DFT results

r2SCAN+rVV10 run on alpha-V2O5 [Pmmn], (001) surface finished: surface formation energy = 0.3 J/m^2
r2SCAN meta-GGA run on Li2HgZnI4 [I-42m], (301) surface (remark: perhaps lowered by a distortion) finished: surface formation energy = 0.0 J/m^2
r2SCAN meta-GGA run on Sn2InV9(110) [Cmcm] finished: surface formation energy = 1.6 J/m^2
r2SCAN meta-GGA run on Mn3TiZrSi(10-13) [P6_3mc] finished: surface formation energy = 2.0 J/m^2
r2SCAN meta-GGA run on Al3Pt7O6(10-11) [P-3m1] finished: surface formation energy = 1.6 J/m^2
r2SCAN meta-GGA run on Co2LuCaC2(113) [P-4m2] finished: surface formation energy = 1.8 J/m^2
r2SCAN+rVV10 run on Ag2Mn4GeTe3 [P-4m2], (103) surface finished: surface formation energy = 0.4 J/m^2
r2SCAN meta-GGA run on Mn2Mg2C3(20-1) [C2/m] finished: surface formation energy = 1.5 J/m^2
r2SCAN meta-GGA run on GaCuMn2(101) [I4/mmm] finished: surface formation energy = 1.6 J/m^2
r2SCAN meta-GGA run on 8H-SiC(10-10) finished: surface formation energy = 3.8 J/m^2 [measured: SiC (hexagonal, P63mc): mean surface energy = 3 J/m²]
r2SCAN+rVV10 run on BiZnNa(201) [Pnma] finished: surface formation energy = 0.5 J/m^2
r2SCAN meta-GGA run on Na2Se2O7(100) [C2/c] finished: surface formation energy = 0.1 J/m^2
r2SCAN meta-GGA run on Pd6Mn2B(101) [P4/mmm] finished: surface formation energy = 1.6 J/m^2
r2SCAN+rVV10 run on Pb2PoS(10-14) [R-3m] finished: surface formation energy = 0.3 J/m^2
r2SCAN meta-GGA run on CdNa4OF4(001) [I4/mmm] finished: surface formation energy = 0.4 J/m^2
r2SCAN meta-GGA run on SnAt2 [P-3m1], (01-12) surface finished: surface formation energy = 0.1 J/m^2
GGA-PBEsol run on Ru2Fe3Nb2Ti3Sb5(011) [Imm2] finished: surface formation energy = 2.0 J/m^2
r2SCAN+rVV10 run on ReSnCl6(0001) [P-31c] finished: surface formation energy = 0.1 J/m^2
r2SCAN meta-GGA run on W8In4O27(001) [Cmm2] finished: surface formation energy = 0.4 J/m^2
r2SCAN+rVV10 run on anti-Ruddlesden–Popper Ba4As2O(110) finished: surface formation energy = 0.6 J/m^2
r2SCAN meta-GGA run on LaWO3 [Pnma], (121) surface finished: surface formation energy = 1.2 J/m^2
r2SCAN meta-GGA run on Pt12BF4PO44S10(100) [P2] (remark: may be polar) finished: surface formation energy = 0.6 J/m^2
r2SCAN meta-GGA run on Fe8MoTi3(01-15) [R3m] finished: surface formation energy = 2.7 J/m^2
r2SCAN meta-GGA run on OsAlPb2O6(221) [Fm-3m] finished: surface formation energy = 1.1 J/m^2